At the RPBE on rescaled PBEsol geometries level, a free-standing 1.13 nm thick (111) film of Pt (space group Fm3̄m) (slab of 5 atomic layers, ordered H adlayer (7.5 atoms/nm²) on the top surface) (remark: not checked against measurements) shows an adsorption energy per H atom (against ½ H2, negative if bound, without zero-point energy) of -0.30 eV.
At the B3LYP-D4/C-PCM level, the second transition state in the aqueous cleavage of the Si-Si bond of SiH(OSiH3)2-SiH3 (a cluster model of silicon's native oxide) by HF2⁻ with NH4⁺ (3 further explicit waters, etchant at 1 mol/L, its parts already together, associative path; at this point: Si-Si breaks and 2 H transfers) shows a Si-Si distance (bond to the leaving group) of 2.871 Å and a magnitude of the imaginary frequency of 99 cm-1.
At the harmonic transition-state theory on r²SCAN+rVV10//rev-vdW-DF2 level, decomposition of Si₃H₈* to SiH₃SiH₂* + SiH₃* on t-WSi₂(112) with Si termination and a precoverage of 4.8 CH₃/nm² (simulation cell of 1.24 nm² in the surface plane) (remark: the same calculation in rev-vdW-DF2 missed its lab check on clean surfaces' barriers; the barrier may be too high, as the path starts above the reactants' lowest state; the layer rearranges into a higher form than its reference, and a lower one may exist; DFT didn't follow the whole path) shows a log10 of the forward rate constant in s⁻¹ (200 °C) of -7.3, a log10 of the forward rate constant in s⁻¹ (300 °C) of -4.0, a log10 of the forward rate constant in s⁻¹ (400 °C) of -1.7 and a log10 of the reaction probability per collision from the gas (300 °C, if the layer doesn't block it) of -18.0.
At the harmonic transition-state theory on RPBE//rev-vdW-DF2 level, the reaction Ru(cymene)(tmm)* → Ru(cymene)* + tmm* on Ru(0001) precovered with 7.5 O per nm² (1.59 nm² cell, cymene: p-cymene, tmm: trimethylenemethane) (remark: only an estimate, as no saddle converged; may be too fast, as any rise to the separated fragments isn't counted; the reactant is unbound in this method, so this means little) shows a log10 of the forward rate constant in s⁻¹ (200 °C) of 10.8, a log10 of the forward rate constant in s⁻¹ (300 °C) of 11.2 and a log10 of the forward rate constant in s⁻¹ (400 °C) of 11.4.
At the HSE06 ΔSCF on r²SCAN+rVV10 geometries level, a Ta atom (in C8H24N4Ta; bonded to 4 N, and to 2 O of the surface) of the adsorbed product of the step O-H* + Ta(NMe2)5 → O-Ta(NMe2)4* + HNMe2 on hydroxylated wurtzite ZnO(0001), with 5.6 bridging OH per nm² (coverage 0.92 per nm²) (remark: not checked against measurements; the slab has an unscreened polarization field; the product may have lower forms; less sure for a transition metal in a compound) shows a core-level Ta 4f7/2 binding-energy shift (relative to Ta bonded to 5 N in gaseous Ta(NMe2)5) of -1.86 eV.
At the DFT (PBEsol) level, the band of the N-H stretch of weakly hydrogen-bonded NH bonded to two Si (one mode per cell) at the reacting site after the step Ru(chd)(CO)3 → Ru(chd)(CO)2* + CO (chd = 1,3-cyclohexadiene) on β-phase Si₃N₄ (0001) surface with areal densities of 6.0 NH₂/nm² and 6.0 NH/nm² (lateral cell size 1.5 nm²) (remark: not checked against measurements; the product may have lower forms) shows an infrared intensity (per cell, field normal to the surface) of 1.4 km/mol.
According to r2SCAN meta-GGA, the fcc Cu Σ5(310)[001] symmetric tilt grain boundary with substitutional F (coverage of 1 F per 0.20 nm² of grain boundary, strained in tension perpendicular to the boundary at 0 K without Poisson contraction, 40-site bicrystal supercell with a smallest lateral dimension of 3.6 Å and boundaries separated by 12 Å) (remark: not checked against measurements) has a change in the ideal tensile strength from the clean boundary's of -26.4 %.
At the harmonic transition-state theory on rev-vdW-DF2 level, cleavage of SiH₂I₂* into SiH₂I* + I* on a TaSi₂(101̄2) slab terminated by Si and pre-covered by 3.9 N(CH₃)₂ per nm² (simulation cell of 1.53 nm² in the surface plane) (remark: this method missed its lab check on clean surfaces' barriers; an adsorbed state may be short-lived; it may split as it lands; the layer rearranges into a higher form than its reference, and a lower one may exist; only an estimate, as no saddle converged) shows a log10 of the forward rate constant in s⁻¹ (200 °C) of 3.8, a log10 of the forward rate constant in s⁻¹ (300 °C) of 5.2 and a log10 of the forward rate constant in s⁻¹ (400 °C) of 6.2.